DFT results

| Compound | System | Theory | Remark | Core-level Zn 2p binding-energy shift (relative to its element's mean in the defect-free film) [eV] |
|---|---|---|---|---|
| InGaZnO4 in the amorphous phase | Zn atom (neighbours O at 1.91, 2.01 and 2.03 Å; H at 1.67 Å; nearest metal Zn at 2.98 Å; 1.67 Å from the defect) at interstitial H (charge -1; as H on metal; nearest metals Zn at 1.7 Å, Zn at 1.7 Å, Zn at 2.6 Å, Zn at 2.8 Å and Zn at 3.3 Å) | r2SCAN ΔSCF | not checked against measurements; a learned potential made the glass; usually not the lowest form at this charge; includes a lasting rearrangement of the glass; without the cell's charged background, about 0.2 eV higher per unit of positive charge | -0.02 |